Calculated properties

r2SCAN+rVV10 gives amorphous TaYHfSiOx (Ta:Y:Hf:Si = 31:30:20:19) (remark: a learned potential made the glass) a density of 6.410 g/cm³, a Young's modulus of 89.2 GPa, a mean coordination of the cations of 5.77, a mean bond length of 2.074 Å and a formation energy of -3.40 eV/atom.
r2SCAN+rVV10 gives amorphous In-Ga-Zn-O (cation ratio In:Ga:Zn = 41:32:27) (remark: a learned potential made the glass) a density of 6.033 g/cm³, a Young's modulus of 102 GPa, a mean coordination of the cations of 4.91, a mean bond length of 2.039 Å and a formation energy of -1.80 eV/atom.
r2SCAN gives amorphous Ge–Sb–Te–Se (14 at.% Ge, 29 at.% Sb, 13 at.% Te and 44 at.% Se) (remark: a learned potential made the glass) a static dielectric constant of 24.5.
r2SCAN predicts that amorphous TaHfSiZrOx (Ta:Hf:Si:Zr = 54:31:9:6) (remark: a learned potential made the glass) has a static dielectric constant of 17.9.
r2SCAN gives NiW glass (atomic ratio Ni:W = 50:50) (remark: a learned potential made the glass) a density of 15.10 g/cm³, a mean coordination of 12.3, a mean bond length of 2.663 Å and a formation energy of 0.209 eV/atom.
r2SCAN with HSE06's shift predicts that amorphous La-Al-O-N (cation ratio La:Al = 52:48, N/(N+O) = 0.29) (remark: a learned potential made the glass) has a theoretical Tauc gap of 3.68 eV and a refractive index at 633 nm of 2.086.
r2SCAN+rVV10 predicts that amorphous In67Zn28Sn5 oxide (remark: a learned potential made the glass) has a density of 6.581 g/cm³, a Young's modulus of 102 GPa, a mean coordination of the cations of 5.22, a mean bond length of 2.115 Å and a formation energy of -1.72 eV/atom.
r2SCAN+rVV10 gives amorphous As–Sb–Te–Se (6 at.% As, 50 at.% Sb, 20 at.% Te and 24 at.% Se) (remark: a learned potential made the glass) a density of 5.732 g/cm³, a Young's modulus of 25.0 GPa, a mean coordination of 2.69, a mean bond length of 2.783 Å and a formation energy of -0.0350 eV/atom.
r2SCAN predicts that amorphous YAlZrTiOx (Y:Al:Zr:Ti = 33:28:26:13) (remark: a learned potential made the glass) has a static dielectric constant of 19.2.
r2SCAN gives amorphous Hf-Mg-O-N (cation ratio Hf:Mg = 77:23, N/(N+O) = 0.05) (remark: a learned potential made the glass) a static dielectric constant of 18.1.
r2SCAN+rVV10 predicts that amorphous Ge–As–Te–S (6 at.% Ge, 31 at.% As, 56 at.% Te and 7 at.% S) (remark: a learned potential made the glass) has a density of 5.165 g/cm³, a Young's modulus of 18.8 GPa, a mean coordination of 2.48, a mean bond length of 2.620 Å and a formation energy of 0.0798 eV/atom.
r2SCAN with HSE06's shift gives amorphous ZrTaNbOx (Zr:Ta:Nb = 53:32:15) (remark: a learned potential made the glass) a theoretical Tauc gap of 4.57 eV and a refractive index at 633 nm of 2.173.